Simulation summary

PBEsol (partly with r²SCAN force constants) + T-matrix and Boltzmann transport gives Ni<sub>i</sub> in wurtzite GaN (defect conc. 1E20/cm3, q = +2, 2 unpaired e⁻, directional avg., excl. free-carrier scattering) (remark: the same calculation in r2SCAN missed its lab check on dopants that give free carriers; the defect's scattering is probably a little low; leaves out scattering by the defect's spin or reorientation) a κ<sub>lat</sub>(200 K) of 158 W/(m K), a κ<sub>lat</sub>(400 K) of 81.5 W/(m K) and a κ<sub>lat</sub>(600 K) of 57.8 W/(m K).
r²SCAN + T-matrix and Boltzmann transport gives Mg<sub>Si</sub> in 4H-SiC (4H, Si(k) site, q = -2, defect concentration 1×10²⁰ cm⁻³, free-carrier scattering neglected, directionally averaged) (remark: this method missed its lab check on dopants that give free carriers; the defect's scattering is probably a little low) a κ<sub>lat</sub>(200 K) of 576 W/(m K), a κ<sub>lat</sub>(400 K) of 201 W/(m K) and a κ<sub>lat</sub>(600 K) of 125 W/(m K).
PBEsol (partly with r²SCAN force constants) + T-matrix and Boltzmann transport predicts that Ni<sub>Al</sub> in alpha-Al<sub>2</sub>O<sub>3</sub> (+1 charge state, 1 × 10²⁰ defects per cm³, excluding scattering by free carriers, isotropic average) (remark: the same calculation in r2SCAN missed its lab check on dopants that give free carriers; the defect's scattering is probably a little low) has a κ<sub>lat</sub>(200 K) of 59.9 W/(m K), a κ<sub>lat</sub>(400 K) of 23.5 W/(m K) and a κ<sub>lat</sub>(600 K) of 15.2 W/(m K).
r²SCAN + T-matrix and Boltzmann transport predicts that Cr<sub>Al</sub> in wurtzite AlN (#186) (defect conc. 1E20/cm3, q = +1, 2 unpaired e⁻, directional avg., excl. free-carrier scattering) (remark: this method missed its lab check on dopants that give free carriers; the defect's scattering is probably a little low; leaves out scattering by the defect's spin or reorientation) has a κ<sub>lat</sub>(200 K) of 346 W/(m K), a κ<sub>lat</sub>(400 K) of 154 W/(m K) and a κ<sub>lat</sub>(600 K) of 102 W/(m K).